crystal & symmetry & theory & result \\
\hline
CaPd8Ga4 & I4/mmm & r2SCAN & principal EFG component V$_{zz}$ at the Ca site 0.29 ×10²¹ V/m²; asymmetry parameter η of the Ca EFG tensor 0.00; magnitude of e²qQ/h at the Ca site 0.288 MHz; highest ν$_{NQR}$(Ca) 0.062 MHz; principal EFG component V$_{zz}$ at the Ga site 6.24 ×10²¹ V/m²; asymmetry parameter η of the Ga EFG tensor 0.12 \\
BaRhGe$_2$ & Cmcm & r2SCAN & ρλ product along the least favorable axis 42.2 ×10⁻¹⁶ Ω m² \\
NH$_4$Sm(C$_2$O$_4$)(SO$_4$)·H$_2$O & P2$_1$/c & r2SCAN+rVV10 & principal EFG component V$_{zz}$ at the N site -0.81 ×10²¹ V/m²; asymmetry parameter η of the N EFG tensor 0.43; magnitude of e²qQ/h at the N site 0.401 MHz; highest ν$_{NQR}$(N) 0.344 MHz; principal EFG component V$_{zz}$ at the S site -1.11 ×10²¹ V/m²; asymmetry parameter η of the S EFG tensor 0.86 \\
CoInTiSe3 & P21/m & r2SCAN & elastic tensor component C$_{11}$ 44.2 GPa; elastic tensor component C$_{12}$ 9.9 GPa; elastic tensor component C$_{13}$ 18.6 GPa; elastic tensor component C$_{22}$ 92.8 GPa; elastic tensor component C$_{23}$ 17.4 GPa; elastic tensor component C$_{33}$ 67.9 GPa \\